## Si-segregated Mo(001)/TiN(001) coincidence interface, Γ = 1/0.79 atoms/nm², 8:9 interface supercell, twisted by 45°, TiN lattice strained -0.7% and -0.7%
r2SCAN meta-GGA results
remark: not checked against measurements; an idealized interface, with no sites tried inside the TiN
free-surface segregation energy from a substitutional site in bulk Mo (negative if bound) (solute on the Mo fracture surface): -1.94 eV

## Zr-decorated bcc Mo Σ3(110) twist GB, 0.84 nm² per solute atom
r2SCAN meta-GGA results
remark: not checked against measurements
free-surface segregation energy from a substitutional site in bulk Mo (negative if bound) (solute at its most stable site on either fracture surface): -1.04 eV

## rhenium at the coincidence-lattice interface of molybdenum (110) with the tantalum-terminated (0001) face of WC-type TaN, Γ = 1/1.05 atoms/nm², 15:14 interface supercell, twisted by 0.4°, TaN lattice strained 1.4% and -0.7%
r2SCAN meta-GGA results
remark: not checked against measurements; an idealized interface, with no sites tried inside the TaN; the host has moments that may be an artifact
free-surface segregation energy from a substitutional site in bulk Mo (negative if bound) (solute on the TaN fracture surface): 0.67 eV